Q: What does r²SCAN+SOC give for a (001)-oriented surface of AgCaGe2 (Pnma) (11.1 Å thick layer)?
A: The work function φ is 3.93 eV.

Task: estimate the LDA result for a (110)-oriented surface of MnCrV2 (Fm-3m) (6.1 Å thick layer).
Answer: work function φ 5.08 eV

Q: What does HSE06 give for a (110)-oriented surface of Hf2CN (P4/nmm) (4.6 Å thick layer)?
A: The work function φ is 2.36 eV.

Task: estimate the rev-vdW-DF2 result for a (10-11)-oriented surface of InAu2Mg4 (R-3m) (4.0 Å thick layer).
Answer: work function φ 3.37 eV

Q: What does MGGAC give for the (100) surface of TaAsTe (Immm) (3.6 Å film)?
A: The work function φ is 4.32 eV.

Task: estimate the SG4 result for the (10-10) surface of In4PAs3 (R-3m) (3.4 Å film).
Answer: work function φ 4.36 eV

Task: estimate the WC result for a (100)-oriented surface of ScSrSb (P4/nmm) (6.8 Å thick layer).
Answer: work function φ 2.34 eV

Q: What does LDA give for a (101)-oriented surface of Sn2Rh2Sr (I4/mmm) (8.2 Å thick layer)?
A: The work function φ is 3.95 eV.

Q: What does HSE06 give for a (100) film of FeIr2Rh (about 8 Å thick ({110} on the underlying tetragonal axes), with Co for the outermost Fe) (remark: doubtful)?
A: The work function φ is 4.93 eV.

Task: estimate the HSE06 result for a (10-10)-oriented surface of Ni5Si (P-62m) (3.7 Å thick layer) (remark: doubtful).
Answer: work function φ 3.86 eV

Q: What does HSE03 give for a (001)-oriented surface of Co4HfGe6 (I-42m) (12.8 Å thick layer)?
A: The work function φ is 5.06 eV.

Task: estimate the HLE17 result for a (0001)-oriented surface of Al4CuIr2 (R-3m) (13.3 Å thick layer).
Answer: work function φ 4.55 eV

Q: What does HISS give for the (10-10) surface of IrGa2 (P-62m) (18.4 Å film)?
A: The work function φ is 4.93 eV.

Q: What does LDA give for a (101)-oriented surface of AlFe5Si4 (P4/mmm) (10.8 Å thick layer)?
A: The work function φ is 4.38 eV.

Q: What does r2SCAN give for the (110) surface of CaLa3Pt2 (Pmc21) (13.0 Å film)?
A: The work function φ is 2.64 eV.

Task: estimate the r2SCAN result for a (001)-oriented surface of NiCo4 (Immm) (12.2 Å thick layer).
Answer: work function φ 4.33 eV